{"compound": "SrAlCr₂O₈", "space_group": "Cm, #8", "method": "HSE06 hybrid DFT", "computed minimum direct band gap [eV]": 0.36}
{"compound": "La2O2(SeO4)", "space_group": "C2/c", "method": "r2SCAN meta-GGA", "elastic modulus c44 [GPa]": 66.5, "elastic modulus c55 [GPa]": 41.4, "elastic modulus c66 [GPa]": 41.3, "elastic modulus c15 [GPa]": -12.6, "elastic modulus c25 [GPa]": 6.6, "elastic modulus c35 [GPa]": 8.2}
{"compound": "LaNpO₂Te", "space_group": "Cmcm, #63", "method": "r2SCAN meta-GGA", "E_hull [meV per atom]": 0.0, "atomization energy per atom [eV atom⁻¹]": 6.37, "mass density [g/cc]": 8.24, "formation enthalpy with spin-orbit coupling [eV atom⁻¹]": -3.084}
{"compound": "Hf₂Zr₄In₃C₃", "space_group": "C2/c, #15", "method": "r2SCAN meta-GGA", "N(EF) [per eV per atom]": 0.25}
{"compound": "Rb₃Fe₂Cl₉", "space_group": "P3̄m1, #164", "method": "r2SCAN+U+rVV10 shifted to the HSE06 gap", "direct absorption onset at α = 1 μm⁻¹ [eV]": 3.02, "computed energy difference ΔE (absorption onset minus band gap) [eV]": 0.01, "direct absorption onset at α = 10 μm⁻¹ [eV]": 3.32, "α_direct at λ = 589 nm [per μm]": 0.00, "ideal solar cell efficiency for a 0.5 μm thick absorber with direct absorption only [%]": 4.4}
{"compound": "Ta₂V₃Mo₃", "space_group": "Immm, #71", "method": "r2SCAN meta-GGA", "L* value": 82, "colour parameter a*": 0.00, "b* value": 3, "C*": 3}
{"compound": "Nb₃Ag", "space_group": "Cmmm, #65", "method": "r2SCAN meta-GGA", "ε′(633 nm)": -9.9, "ε2 at 633 nm": 28}
{"compound": "LaRhIr2", "space_group": "R-3m", "method": "r2SCAN meta-GGA", "L* value": 84, "colour parameter a*": 0.00, "b* value": 4, "C*": 4}